Simulation summary

When Na<sub>3</sub>TaSe<sub>4</sub> (sodium tantalum selenide) (I-42m) (at 1.5 GPa) is calculated with hybrid DFT (HSE06), the theoretical electronic band gap is 3.1 eV.